Calculated properties

amorphous indium zinc oxide with an atomic In:Zn ratio of 1:2, O atom (bonded to 1 In and 3 Zn; 3.47 Å from the defect) (the lower in coupling of 2 such) at an O vacancy with one H 4.2 Å away (charge -1; as H on metal; the missing O was bonded to 2 In and 2 Zn; the metals nearest to the vacant site are In at 1.6 Å, Zn at 2.0 Å, Zn at 2.5 Å, In at 3.1 Å and Zn at 3.3 Å)
functional: r2SCAN
remark: such values missed their lab check; a learned potential made the glass; it may ionize in a larger cell; metals trap two of the electrons, and in HSE06 such forms are almost never as stable as charge +1
¹⁷O NMR quadrupolar coupling parameter C_Q: -2.82 MHz
EFG asymmetry parameter η: 0.25

solid Fe(C8H10O4)(CO)3 (C8H10O4 has SMILES C=C(C(=C)C(=O)OC)C(=O)OC), P21/c molecular crystal with 4 formula units in the primitive unit cell
functional: r2SCAN+rVV10//rev-vdW-DF2
remark: the same calculation in rev-vdW-DF2 missed its lab check on differences between like compounds; melting and decomposition are ignored
base-10 logarithm of the vapor pressure in Pa at 25 °C: -3.1
base-10 logarithm of the vapor pressure in Pa at 50 °C: -1.5
base-10 logarithm of the vapor pressure in Pa at 100 °C: 1.0
base-10 logarithm of the vapor pressure in Pa at 150 °C: 2.9
T_sub(P_vap = 1 Torr): 400 K

W(CO)6 adsorbed on aminated monoclinic HfO2(001), with 3.8 bridging NH2 and 3.8 bridging OH per nm², coverage 0.95 per nm², reacted: WC6H2NO6 (with NH2 from the surface, on Hf)
functional: ωB97M-V//r2SCAN+rVV10
remark: not checked against measurements; the surface is metastable, as it has a lower form; other products may be lower
ΔE_ads, reactive, from the gas phase (exothermic < 0): -0.89 eV

an extra Co atom in amorphous Ta2O5, charge +2, mean over cells
functional: r2SCAN
remark: a learned potential made the glass
Bader atomic charge of Co at the migration starting point: 1.41 e
total spin moment at the initial state (IS) of the hop: 3 μB
nearest-neighbour distance of Co in the initial state of migration: 1.96 angstrom
elastic strain energy of the glass network at the start of migration: 1.93 eV